First-principles data

rhombohedral TiMgLiSbO6 (R3, #146) by r²SCAN -> volumetric mass density 4.80 g cm⁻³, energy relative to competing phases 38 meV/atom, cohesive energy Ec 5.27 eV/atom
Li4Sr3Si2N6 (C2/m) by r²SCAN -> volumetric mass density 3.91 g cm⁻³, cohesive energy Ec 4.39 eV/atom
orthorhombic Hf2ScCaN4 (Imma, #74) by r²SCAN -> volumetric mass density 8.51 g cm⁻³, energy relative to competing phases 27 meV/atom, cohesive energy Ec 6.69 eV/atom, density of states at the Fermi level 0.15 per eV per atom
In8Ge6BPO28 (Cm) by r²SCAN -> volumetric mass density 5.59 g cm⁻³, energy relative to competing phases 37 meV/atom, cohesive energy Ec 4.87 eV/atom
PdZn15Sn16As8P24 (P1) by r2SCANh -> volumetric mass density 4.83 g cm⁻³, energy relative to competing phases 29 meV/atom
triclinic Mo4Cu2Sr3O16 (P-1, #2) by r2SCAN+U -> volumetric mass density 4.64 g cm⁻³, energy relative to competing phases 43 meV/atom
Sr3AcAl8 (Pmma) by r²SCAN -> volumetric mass density 3.84 g cm⁻³, cohesive energy Ec 3.45 eV/atom, density of states at the Fermi level 0.303 per eV per atom
Mo6CuZn3N2 (R32) by r²SCAN -> volumetric mass density 9.33 g cm⁻³, energy relative to competing phases 23 meV/atom, cohesive energy Ec 4.51 eV/atom, density of states at the Fermi level 0.48 per eV per atom